* Si(100)-(2×1):F with F–Si–Si–F dimers, surface Si atom (bonded to F and 2 Si, and to O of the adsorbate; 1.4 Å below the adsorbate-free surface's top heavy atom) beside reacted CO2 (inserted into a surface Si-Si bond), coverage 0.85 per nm²: r²SCAN+rVV10 (remark: other products may be lower) bond distance R(Si–F) 1.60 Å, Si–Si bond length 2.35 Å, substrate–adsorbate bond distance d(Si–O) 1.65 Å